Calculated properties

PBEsol run on Ag-doped Σ13 (510)[001] symmetric tilt grain boundary of bcc Mo, areal solute density 1.32 atoms/nm² (remark: the same calculation in r2SCAN missed its lab check) finished: segregation energy at the most stable site, relative to the most stable site in bulk Mo (negative = bound) = -1.11 eV
HSE06 run on substitutional N at the O site near the interface between SiO2 and the polar faces of 4H-SiC, 0.9 Å into a-SiO2 from interface 1 (a-SiO2 on Si-face (0001) 4H-SiC), 2 Si neighbors (remark: one site in one model; this method missed its lab check) finished: 14N isotropic hyperfine interaction at the main spin-bearing atom, charge state 0 = 23.7 MHz
r2SCAN run on monoclinic HfO2 in P2_1/c, copper at an interstitial site paired with scandium at the hafnium position, μ_tot(q = +1) = 1 μB, μ_tot(q = 0) = 0 μB (remark: such energies were too low in their lab check) finished: vertical emission energy for radiative electron capture at charge state +1 = 1.25 eV, vertical excitation energy from the defect level to the CBM, initial charge state 0 = 4.02 eV
HISS run on an N vacancy near the interface of Si3N4 on Si(001), 0.3 Å into the amorphous Si3N4 from interface 1 (remark: one site in one model; shallow levels aren't counted; the defect moves or rebonds away from this site) finished: charge state stable for all Fermi levels in the Si band gap = 1 e
r²SCAN-D4 on a saddle from the learned potential OrbMol-v2 run on ligand-exchange pathway from MoO2F2 + TiCl4 to MoO2ClF + TiCl3F in the gas phase (remark: not checked against measurements; DFT didn't confirm this saddle) finished: Eel(TS) − Eel(separated reactants) for singlet step 1 of 2 = -15.6 kJ mol⁻¹
RPBE run on coherent Ir(111)/Ru(0001) interface doped with Cu, 1 solute per 0.77 nm², 1:1 surface unit cell match, twist angle 0°, Ru strain 0.5% and 0.5% (remark: the same calculation in r2SCAN missed its lab check; an idealized interface, with no sites tried inside the Ru; the conductor would break within itself first) finished: Rice-Wang change in work of separation per solute atom, solute on the Ir fracture surface (negative if embrittling) = -0.33 eV
harmonic transition-state theory on RPBE//rev-vdW-DF2 run on bond cleavage in TiCl4* giving TiCl3* + Cl* on Si-terminated C54-TiSi2(111) after preadsorption of 17.6 H atoms nm⁻², cell cross-section 1.36 nm^2 (remark: the surface itself rearranges; the layer has a lower arrangement that the search missed; the barrier may be too high, as the path starts above the reactants' lowest state; the search may have missed a lower arrangement of the layer; may include a further rebuilding of the surface; may be too fast, as any rise to the separated fragments isn't counted; the reactant is unbound in this method, so this means little) finished: log10 kf(200 °C) in s⁻¹ = 1.8, log10 kf(300 °C) in s⁻¹ = 3.6, log10 kf(400 °C) in s⁻¹ = 4.9
r²SCAN+rVV10 run on single Zr atom on free-standing ML 1H-MoTe2 with one empty Te column, most stable binding configuration (remark: at its deepest site the atom has taken the place of one Mo, which it pushed off) finished: out-of-plane distance from the center plane of the sheet = 0.00 angstrom, Bader charge of Zr = 1.32 e, atomic moment of zirconium by Hirshfeld analysis = 0.12 μB, N↑ − N↓ = 0.0 μB, closest Zr–Mo distance = 2.66 angstrom, closest Zr–Te distance = 3.00 angstrom
PBEsol on r²SCAN geometries run on W2C in P-31m, tantalum at the tungsten position (remark: not checked against measurements) finished: solution energy of Ta relative to bulk Ta and bulk W = -1.03 eV
ωB97X-D3(BJ) run on SiHCl3 + PH3 → PH2SiCl3 + H2 protolysis transition state in the gas phase, on the singlet potential energy surface finished: magnitude of the imaginary vibrational frequency = 1642 cm⁻¹, H–P distance for the extra bond between the two reactants = 2.16 angstrom, Mayer bond index of the additional H–P bond joining the two reactants = 0.14, net charge of the first reactant fragment from Hirshfeld population analysis = -0.22 e
rev-vdW-DF2 run on β-Si3N4(0001) (NH2: 6.0 nm⁻², NH: 6.0 nm⁻²), band of the scissor of NH2 bonded to Hf (mixed with the scissor of NH2 bonded to Hf and Si; 2 modes per cell) at the reacting site after the step N-H* + N-Hf(NH2)3* → (N)2Hf(NH2)2* + NH3 (earlier: HfCl4 binds at N-H and loses Cl as HCl, then NH3 replaces the grafted group's Cl with NH2, releasing HCl (three times)), supercell cross-section 1.5 nm² (remark: such values missed their lab check in r2SCAN+rVV10; the product may have lower forms) finished: intensity-weighted average harmonic wavenumber = 1495 cm⁻¹
rev-vdW-DF2 run on pristine Ag(111), ordered monolayer of the amine C18H39N (R-NH2 → RNH2*, R = octadecyl), surface density 5.56 molecules per nm², 2 in each cell (remark: this kind of calculation missed its lab check; not every molecule is bonded to the surface) finished: z_max(molecules) − z_max(uncoated surface), excluding H atoms = 24.1 angstrom
LAK on r²SCAN geometries run on amorphous indium-gallium oxide (1:2 In:Ga), In atom (bonded to 5 O; to 6 O without the defect; 2.47 Å from the defect) at an O vacancy (charge +2; the missing O was bonded to 1 In and 2 Ga; nearest metals Ga at 2.0 Å, Ga at 2.3 Å, In at 2.5 Å, Ga at 2.9 Å and Ga at 3.1 Å) (remark: such values missed their lab check, which had only other elements; a learned potential made the glass) finished: QCC C_Q for In-115 = -201 MHz
rev-vdW-DF2//r²SCAN+rVV10 run on NH2/H-terminated GaN(10-10) (NH2 on every top Ga, H on every top N) with 6.1 NH2 nm⁻² exchanged for F, 0.99 nm^2 surface supercell finished: ΔV_vac relative to the unmodified surface, referenced to the bulk-like potential in the slab interior = 2.57 eV
harmonic transition-state theory on rev-vdW-DF2 run on reaction Rh(C2H4)2(Cp)* → Rh(C2H4)2* + (Cp)* on Rh(111) precovered with 5.1 H per nm², cell cross-section 1.57 nm^2 (remark: this method missed its lab check on clean surfaces' barriers; the path may rise further; only an estimate, as no saddle converged; may be too fast, as any rise to the separated fragments isn't counted) finished: log10 kf(200 °C) in s⁻¹ = 5.6, log10 kf(300 °C) in s⁻¹ = 6.8, log10 kf(400 °C) in s⁻¹ = 7.7
HSE06 on r²SCAN geometries run on added Ni atom in a-La2Si2O7, charge state -1, EF at midgap, averaged over the lowest-energy site of each cell (remark: not checked against measurements; a learned potential made the glass) finished: solution energy referenced to the isolated Ni atom = -0.14 eV
r²SCAN with half a core hole run on amorphous indium gallium zinc oxide with an atomic ratio of In:Ga:Zn = 3:1:1, O atom (neighbours Zn at 1.84 Å (which has 4 O), Zn at 1.89 Å (4 O), In at 2.09 Å (6 O)), quenched sample no. 5, free of defects, convolved with a 1 eV broadening function, energies calibrated on the observed peak of ZnO (remark: such values missed their lab check; a learned potential made the glass) finished: oxygen K-edge XAS onset (0.25 Mb cross-section threshold) = 531.79 eV, centre of gravity of the oxygen K-edge X-ray absorption spectrum over 528–548 eV = 538.79 eV, oxygen K-edge absorption peak energy (1st of 3 peaks) = 534.0 eV, O K-edge XAS peak position (peak 2 of 3) = 535.3 eV, O K-edge absorption peak energy (3rd of 3 peaks) = 539.7 eV
LAK on r²SCAN geometries run on amorphous indium gallium zinc oxide with an atomic ratio of In:Ga:Zn = 2:1:3, O atom (bonded to 2 In and 2 Zn at 1.90 to 2.30 Å), no defects, quench #3 (remark: such values missed their lab check; a learned potential made the glass) finished: ¹⁷O C_Q = -2.10 MHz
PBEsol ΔSCF on r²SCAN+rVV10 geometries run on hydroxylated (001) surface of anatase TiO2 with 4.7 terminal OH groups per nm², Ti atom (in C3H8O2Ti; bonded to 2 O, and to 2 O of the surface) of the adsorbed product of the step (O)2Ti(OiPr)2* + H2O → (O)2Ti(OH)(OiPr)* + iPrOH (earlier: Ti(OiPr)4 binds at O-H and loses OiPr as iPrOH, then the grafted group loses OiPr as iPrOH to another O-H), coverage 0.78 × 10¹⁴ cm⁻² (remark: its lab check passed, but had no case like this; the real surface's full reconstruction is left out; the product may have lower forms; less sure for a transition metal in a compound) finished: ΔBE(Ti 2p3/2) vs. the substrate peak = -0.62 eV
LAK on r²SCAN geometries run on amorphous gallium-zinc oxide (2:1 Ga:Zn), H atom (neighbours Zn at 1.64 Å (which has 3 O), Ga at 1.69 Å (4 O); nearest O at 2.31 and 2.52 Å) at an O vacancy holding one H (charge +1; as H on metal; the missing O was bonded to 2 Ga and 1 Zn; nearest metals Ga at 1.6 Å, Zn at 1.9 Å, Ga at 2.1 Å, Zn at 3.4 Å and Zn at 3.7 Å) (remark: such values missed their lab check, which had only other elements; a learned potential made the glass) finished: ²H quadrupole coupling constant C_Q = 0.067 MHz, asymmetry parameter η of the electric field gradient tensor = 0.55
G₀W₀@r²SCAN + r²SCAN+rVV10 relaxation energies run on BiSbTe3 in P2/m, carbon at the antimony position, ordered alloy (remark: an unsure finite-size correction; spin-orbit coupling matters here, and is left out; a charge may not be stable; not converged with the cell's size; not checked against measurements) finished: transition level ε(+/0) measured from the VBM = 0.28 eV, transition level ε(0/−) measured from the VBM = 0.35 eV
r²SCAN with semicore states run on amorphous indium-gallium oxide (1:5 In:Ga), In atom (bonded to 5 O at 2.08 to 2.13 Å), no defects, quench #7 (remark: such values missed their lab check, which had only other elements; a learned potential made the glass) finished: QCC C_Q for In-115 = 180 MHz
ωB97M-V/SMD//B3LYP-D4 with 12 explicit outer waters and a learned potential's vibrations run on the aqueous conversion of [Zr(C4H5NO4)(OH)2(H2O)2] (capped trigonal prismatic, singlet, ligand bound by 1 amine N and 2 carboxyl O) to [Zr(C4H6NO4)(OH)3(H2O)2] (octahedral, singlet, ligand bound by 1 carboxyl O, protonated at amine N), balanced by liquid water; ligand, in any protonation state: L-aspartate (remark: not checked against measurements; unsure by about 10 kJ/mol) finished: Gibbs energy change under standard-state conditions at 25 °C = 2.0 kJ mol⁻¹
HSE06 run on 2H-AlN, magnesium at the aluminum position paired with beryllium at the aluminum position, charge -1, spin 1/2, about Cs symmetry, nucleus: Al with 4 N at 1.87 to 1.90 Å, 1.9 Å from the atom with the most spin, mean of 2 alike (remark: the isotropic part lacks core polarization) finished: smallest-magnitude principal value of the ²⁷Al hyperfine tensor = -24.2 MHz, principal ²⁷Al hyperfine coupling of second-largest magnitude = -26.3 MHz, principal ²⁷Al hyperfine coupling of largest magnitude = -26.9 MHz